Computed values

Within RPBE//rev-vdW-DF2, HCHO adsorbed on Mo(321) (remark: the same calculation in rev-vdW-DF2 missed its lab check) is found to have an adsorption energy (negative values indicate binding) of -1.75 eV and a formation energy taking CH4(g), H2O(g) and H2(g) as reference states of 0.61 eV. ZrCl4 adsorbed on chlorinated m-HfO2(-111) (2.3 nm⁻² terminal Cl, 6.9 nm⁻² bridging Cl) (coverage 0.76 per nm², intact) was studied in RPBE-D3//r²SCAN+rVV10 (remark: not checked against measurements), where its E_ads (negative for stable adsorption) equals -0.43 eV. Within rev-vdW-DF2//r²SCAN+rVV10, B2H6 adsorbed at the bare (0001) face of α-Al2O3 (coverage 0.73 per nm², intact) (remark: not checked against measurements) is found to have an E_ads (negative for stable adsorption) of -0.60 eV. MgCp2 adsorbed on Si(100)-(2×1), with one NH2 and one H on each dimer, and every NH2 on the same side of the row (coverage 0.85 per nm², intact) was studied in rev-vdW-DF2//r²SCAN+rVV10 (remark: not checked against measurements; partly dissociated, with a bond stretched by over 18%), where its E_ads (negative for stable adsorption) equals -0.89 eV. Within r²SCAN+rVV10, thiophene adsorbed on amorphous SiO2 with 4.1 F per nm² (coverage 0.69 per nm², intact) (remark: not checked against measurements; one small patch, and a learned potential made the glass; the surface is metastable, as it has a lower form) is found to have an E_ads (negative for stable adsorption) of -0.50 eV. Within r²SCAN+rVV10, Ru(acac)3 adsorbed on hydroxylated monoclinic ZrO2(-111), with 4.5 bridging OH per nm² (coverage 0.56 per nm², intact) (remark: not checked against measurements; partly dissociated, with a bond stretched by over 18%; a bond of the surface opens) is found to have an E_ads (negative for stable adsorption) of -1.92 eV. Within RPBE//rev-vdW-DF2, adsorbed CO on Ru(10-15) with preadsorbed O at 8.9 atoms/nm² (1.35 nm² cell) (remark: the same calculation in rev-vdW-DF2 missed its lab check on clean surfaces; the search may have missed a lower arrangement of the layer) is found to have an adsorption energy (negative values indicate binding) of -0.99 eV and an adsorption energy penalty vs. the clean surface (positive = weaker binding) of 0.43 eV. Within r²SCAN+rVV10, Al(CH3)3 on Ge(111) with every top-layer Ge atom capped by one H (coverage 0.80 per nm², intact) (remark: not checked against measurements; counts from the monomer, though the vapour can be largely dimers) is found to have an E_ads (negative for stable adsorption) of -0.45 eV. AlEt3 adsorbed on bare anatase TiO2(101) (coverage 0.86 per nm², intact) was studied in ωB97M-V//r²SCAN+rVV10 (remark: not checked against measurements; counts from the monomer, though the vapour can be largely dimers; at best metastable, as a reacted form is lower in r2SCAN+rVV10), where its E_ads (negative for stable adsorption) equals -1.95 eV. Within optB88-vdW//rev-vdW-DF2, SiCl3OCH(CH3)2 adsorbed on Si-terminated C49-TiSi2(021) (axes a < c < b) (remark: the same calculation in rev-vdW-DF2 missed its lab check) is found to have an adsorption energy (negative values indicate binding) of -0.70 eV and an E_form relative to CH4, H2O, SiH4, HCl and H2 gases of -2.13 eV.